According to r²SCAN, the (102) face of CsCu4S3 (space group P4/mmm) has an E_vac − E_F of 4.23 eV. According to r²SCAN, the (110) face of NbGaGe (space group Fdd2) has an E_vac − E_F of 4.42 eV. According to r²SCAN, the (103) surface of Cu3Be (space group P4/mmm) has an E_vac − E_F of 4.77 eV. At the r²SCAN level, the (001) surface of Sc3PtGe3 (space group C2/m) shows an E_vac − E_F of 4.42 eV. According to r²SCAN, the (105) face of Sr3Ni2H9 (space group I4/mmm) has an E_vac − E_F of 3.28 eV. According to r²SCAN, the (100) face of Hf2BeSi (space group P21/m) has an E_vac − E_F of 3.14 eV. According to r²SCAN, the (116) face of LaCo2Ge2 (space group I4/mmm) has an E_vac − E_F of 3.77 eV. At the r²SCAN level, the (101) face of YWC2 (space group Pnma) shows an E_vac − E_F of 2.70 eV. At the r²SCAN level, the (110) face of Ti2TaSn (space group Cmcm) shows an E_vac − E_F of 4.11 eV. At the r²SCAN level, the (111) face of Hf2TaGe2 (space group P4/mbm) shows an E_vac − E_F of 4.26 eV. According to r²SCAN, the (132) surface of V8MoTc2 (space group C2/m) has an E_vac − E_F of 4.03 eV. According to r2SCAN+rVV10, the (100) surface of Gd3Te4 (space group I4/mmm) has an E_vac − E_F of 3.69 eV. At the r2SCAN+rVV10 level, the (001) face of Sc5SiTe5 (space group C2/m) shows an E_vac − E_F of 4.56 eV. At the r²SCAN level, the (100) face of CaCoSi2 (space group Cmcm) (non-spin-polarized) shows an E_vac − E_F of 3.89 eV. At the r²SCAN level, the (101) face of LaAu3In4 (space group P4/mmm) shows an E_vac − E_F of 3.69 eV. According to r²SCAN, the (111) face of FeCo2B (space group Pnma) has an E_vac − E_F of 4.48 eV. According to r²SCAN, the (11-20) face of NiAs-type PtBi (space group P63/mmc) has an E_vac − E_F of 4.37 eV. At the r2SCAN+rVV10 level, the (010) surface of HfTe5 (space group Cmcm) shows an E_vac − E_F of 4.52 eV. At the r²SCAN level, the (001) face of Sr2CuO2Se (space group P4/mmm) shows an E_vac − E_F of 5.44 eV. According to r²SCAN, the (101) surface of DyPt2Si2 (space group I4/mmm) has an E_vac − E_F of 3.49 eV. According to r²SCAN, the (100) surface of fcc Hg (space group Fm-3m) has an E_vac − E_F of 4.58 eV. Experimentally, Hg (solid) has a work function of 4.49 eV (bulk, stated for liquid or solid). At the r²SCAN level, the (110) face of Mn2Al (space group I4/mmm) shows an E_vac − E_F of 4.47 eV. At the r²SCAN level, the (10-13) surface of Re2C (space group P63/mmc) shows an E_vac − E_F of 4.98 eV. According to r²SCAN, the (02-21) face of V8Ga (space group R-3) has an E_vac − E_F of 3.77 eV. At the r²SCAN level, the (10-11) face of Ti5NbFe4 (space group R-3m) (non-spin-polarized) shows an E_vac − E_F of 3.42 eV. According to r²SCAN, the (10-10) face of B35 FeGe has an E_vac − E_F of 4.55 eV. According to r²SCAN, the (111) face of Hf2GaSi (space group P21/m) has an E_vac − E_F of 4.40 eV. At the r²SCAN level, the (110) face of CaN2 (space group I4/mmm) shows an E_vac − E_F of 2.12 eV. At the PBEsol level, the (111) face of Ti2NbSi (space group P42/n) shows an E_vac − E_F of 3.90 eV. According to r²SCAN, the (112) face of Sr2ZnReO6 (space group I4/m) has an E_vac − E_F of 3.92 eV. At the r²SCAN level, the (041) surface of ScMn2B (space group Cmcm) shows an E_vac − E_F of 3.57 eV. At the r²SCAN level, the (061) surface of Zr2CuGe4 (space group Cmcm) shows an E_vac − E_F of 4.53 eV.